Calculated properties

the aqueous cleavage of the Si-Ge bond of Si(OH)-Ge at a corner of a ten-atom cage cut from silicon and capped with H, as on a (111) face, with Si elsewhere (a cluster model of SiGe) by F⁻, 3 further explicit waters, etchant at 1 mol/L, associative path | r²SCAN-D4/SMD//B3LYP-D4 (remark: this method missed its lab check; ωB97M-V's barriers for Ge and SiGe are far above those from measured etch rates) | ΔG‡(25 °C, largest rise from reactants or any earlier minimum): 41.0 kJ mol⁻¹ | base-10 logarithm of the per-bond Eyring rate in s⁻¹ at 25 °C and an etchant concentration of 1 mol L⁻¹: 5.6
aqueous oxidation of the Si-H bond of Si(OH)3-H by H2O2 with F⁻, 3 further explicit waters, etchant at 1 mol/L, its parts already together, an alternative to the lowest path found, multistep oxidation | ωB97M-V/C-PCM//B3LYP-D4 (remark: this method missed its lab check; probably too high, as this functional overestimates saddles with a long O-O bond) | ΔG‡(25 °C, largest rise from reactants or any earlier minimum): 105.2 kJ mol⁻¹
O–O-preserving pathway for Mo–N cleavage by H2O2(aq) in a MoO2(OH)-NHMoO2OH cluster representing the oxidized surface of molybdenum nitride, 3 further explicit waters, etchant at 1 mol/L, a path on which the metal first binds the new group | ωB97M-V/C-PCM//B3LYP-D4 (remark: this method missed its lab check; the metal has fewer neighbors than in many solids, so may react far more easily than its film; the metal may hold too few waters; ωB97M-V's barriers on metals are below measured ones; forms with a further bridge, which can be much lower, were left out) | ΔG‡(25 °C, largest rise from reactants or any earlier minimum): 34.8 kJ mol⁻¹ | base-10 logarithm of the per-bond Eyring rate in s⁻¹ at 25 °C and an etchant concentration of 1 mol L⁻¹: 6.7
aqueous ring-opening hydrolysis of SiF2NH(SiH2NH)3 (a cluster representing silicon nitride) via H3PO4-assisted Si–N cleavage at SiF2-NH, 3 further explicit waters, etchant at 1 mol/L, associative path | r²SCAN-D4/SMD//B3LYP-D4 (remark: this method missed its lab check; ωB97M-V's Si-N barriers are far below those from measured etch rates) | ΔG‡(25 °C, largest rise from reactants or any earlier minimum): 76.0 kJ mol⁻¹ | base-10 logarithm of the per-bond Eyring rate in s⁻¹ at 25 °C and an etchant concentration of 1 mol L⁻¹: -0.5
HBr-mediated Al–N bond scission in the AlN model cluster Al(OH)2(H2O)-NHAl(OH)2(H2O) in water, 3 further explicit waters, etchant at 1 mol/L, its parts already together, an alternative to the lowest path found, direct path with no adduct | r²SCAN-D4/SMD//B3LYP-D4 (remark: this method missed its lab check; the metal has fewer neighbors than in many solids, so may react far more easily than its film; the metal may hold too few waters; ωB97M-V's barriers on metals are below measured ones; forms with a further bridge, which can be much lower, were left out) | ΔG‡(25 °C, largest rise from reactants or any earlier minimum): 76.0 kJ mol⁻¹
aqueous cleavage of the Si-C bond of Si(OH)F2-CH2SiH3 (a cluster model of SiC or SiCO) by two HF molecules, 3 further explicit waters, etchant at 1 mol/L, its parts already together, an alternative to the lowest path found, associative path | ωB97M-V/SMD//B3LYP-D4 (remark: this method missed its lab check) | ΔG‡(25 °C, largest rise from reactants or any earlier minimum): 145.8 kJ mol⁻¹
Ga-O bond breaking by HF(aq) plus H3O⁺(aq) in Ga2O3 modeled as a Ga(OH)F(H2O)-OGa(OH)2(H2O) cluster, 3 further explicit waters, etchant at 1 mol/L, its parts already together, a path on which the metal first binds the new group | PBE0-D3(BJ)/SMD//B3LYP-D4 (remark: this method missed its lab check; the metal has fewer neighbors than in many solids, so may react far more easily than its film; the metal may hold too few waters; ωB97M-V's barriers on metals are below measured ones; forms with a further bridge, which can be much lower, were left out) | ΔG‡(25 °C, largest rise from reactants or any earlier minimum): 31.6 kJ mol⁻¹ | log10 of the reaction rate per bond in 1/s from the Eyring equation at 25 °C with the preassociated etchant complex at 1 M: 7.3
Zr–O bond cleavage in Zr(OH)3-OZr(OH)3 (ZrO2 cluster model) by HO2⁻ in aqueous solution with the anion's O–O bond left intact, 3 further explicit waters, etchant at 1 mol/L, a path on which the metal first binds the new group | r²SCAN-D4/SMD//B3LYP-D4 (remark: this method missed its lab check; the metal has fewer neighbors than in many solids, so may react far more easily than its film; the metal may hold too few waters; ωB97M-V's barriers on metals are below measured ones; forms with a further bridge, which can be much lower, were left out) | ΔG‡(25 °C, largest rise from reactants or any earlier minimum): 37.2 kJ mol⁻¹ | base-10 logarithm of the per-bond Eyring rate in s⁻¹ at 25 °C and an etchant concentration of 1 mol L⁻¹: 6.3